DFT results

We ran PBEsol on the Cu2CoRuTi4(1 1 0) surface (No. 99) (6.5 Å film) and found that its net spin moment is 0.04 Bohr magnetons per atom.
When Sn2Co2AgNi3 (No. 6) is calculated with PBEsol, the net spin moment is 0.28 Bohr magnetons per atom.
We ran r²SCAN on Fe2MnB (No. 82) and found that its net spin moment is 1.86 Bohr magnetons per atom.
We ran vdW-DF-cx on the CrBr2(0 0 1) surface (No. 136) (5.6 Å film) and found that its net spin moment is 1.33 Bohr magnetons per atom.
When the (010) surface of MnCr2TaO8 (Cmmm) (9.6 Å film) is calculated with HSE06 (remark: not the ground state), the net spin moment is 0.67 Bohr magnetons per atom.
When V2OF4 (No. 15) is calculated with HISS, the net spin moment is 0.57 Bohr magnetons per atom.
When the (010) surface of Ba3IrO6 (C2/m) (12.0 Å film) is calculated with HSE06 (remark: not the ground state), the net spin moment is 0.30 Bohr magnetons per atom.
When the CuPtFe(1 0 0) surface (No. 44) (4.0 Å film) is calculated with AM05, the net spin moment is 1.18 Bohr magnetons per atom.
When a 2D form of MnTi2Te6 (No. 12) (2 layers) is calculated with HSE06, the net spin moment is 0.38 Bohr magnetons per atom.
We ran r²SCAN on the (10-11) surface of CoNi4 (R-3m) (4.2 Å film) and found that its net spin moment is 1.03 Bohr magnetons per atom.
We ran PBEsol+SOC on the Ni2FeNb(1 0 0) surface (No. 139) (5.4 Å film) and found that its net spin moment is 0.54 Bohr magnetons per atom.
We ran r²SCAN on the Fe3VZr2(10-10) surface (No. 194) (4.3 Å film) (remark: doubtful) and found that its net spin moment is 1.00 Bohr magnetons per atom.
We ran PBEsol on the CoVGe(0 1 0) surface (No. 62) (5.5 Å film) and found that its net spin moment is 0.25 Bohr magnetons per atom.
We ran HISS on the PtCoSr2O6(1 0 0) surface (No. 87) (5.2 Å film) and found that its net spin moment is 0.30 Bohr magnetons per atom.
When the Fe4HfGe2(1 0 0) surface (No. 136) (10.4 Å film) is calculated with r2SCAN+rVV10, the net spin moment is 1.46 Bohr magnetons per atom.
When the (010) surface of ReFeP (Pnma) (7.5 Å film) is calculated with TM, the net spin moment is 0.27 Bohr magnetons per atom.
We ran HSE06 on CoPt3Ni2 (C2/m) and found that its net spin moment is 0.90 Bohr magnetons per atom.
We ran PBEsol on Al6CoFe5 (No. 65) and found that its net spin moment is 0.26 Bohr magnetons per atom.
When the GaCo4Mn3(1 0 0) surface (No. 139) (6.0 Å film) is calculated with PBEsol, the net spin moment is 1.53 Bohr magnetons per atom.
We ran r²SCAN on the AmP(0 0 1) surface (No. 225) (8.4 Å film) and found that its net spin moment is 3.00 Bohr magnetons per atom.
We ran HSE06 on the Ni2Co(1 0 0) surface (No. 15) (8.0 Å film) and found that its net spin moment is 1.22 Bohr magnetons per atom.
When the CoMn8(1 0 1) surface (No. 139) (9.4 Å film) is calculated with PBEsol (remark: doubtful), the net spin moment is 0.30 Bohr magnetons per atom.
When a slab model of the (001) surface of ordered LaP0.8As0.2 (about 11 Å thick ({110} on the underlying cubic axes), with Ce for the outermost La) is calculated with r²SCAN, the net spin moment is 0.20 Bohr magnetons per atom.
When the V3CaO8(1 1 0) surface (No. 12) (14.0 Å film) is calculated with PBEsol, the net spin moment is 0.08 Bohr magnetons per atom.